compound & space group & theory & energy at which direct absorption first reaches 1 per micrometre [eV] & calculated optical absorption onset relative to E$_g$ [eV] & energy at which direct absorption first reaches 10 per micrometre [eV] & direct absorption coefficient at 589 nm [per μm] & limiting efficiency of a 0.5-micrometre-thick solar cell based on the direct absorption spectrum [%] \\
\hline
monoclinic Na$_4$CaP$_6$O$_{18}$ & C2/c & r2SCAN shifted to the HSE06 gap & 8.10 & 0.74 & 9.15 & 0.00 & 0.0 \\
triclinic C$_7$H$_{16}$N$_2$O$_4$S & P$\bar{1}$ & r2SCAN+rVV10 shifted to the HSE06 gap & 6.14 & 0.12 & 7.80 & 0.00 & 0.0 \\
Fr2PoO3 & P-3 & r2SCAN+rVV10 shifted to the HSE06 gap & 4.55 & 0.18 & 4.76 & 0.00 & 0.0 \\
rhombohedral CeY$_3$(BO$_3$)$_4$ & R32 & r2SCAN+U shifted to the HSE06 gap & 6.61 & 1.84 & 8.74 & 0.00 & 0.0 \\
monoclinic RbNaSrCl$_4$ & P2$_1$/m & r2SCAN+rVV10 shifted to the HSE06 gap & 6.14 & 0.09 & 7.23 & 0.00 & 0.0 \\
C15H12N4O & P-1 & r2SCAN+rVV10 shifted to the HSE06 gap & 3.24 & 0.03 & 3.68 & 0.00 & 2.6 \\
TlCdGaF6 & Imma & r2SCAN shifted to the HSE06 gap & 5.95 & 0.26 & 6.02 & 0.00 & 0.0 \\
orthorhombic ferric titanate & Cmc2$_1$ & r2SCAN+U shifted to the HSE06 gap & 3.83 & 0.14 & 4.06 & 0.00 & 0.3 \\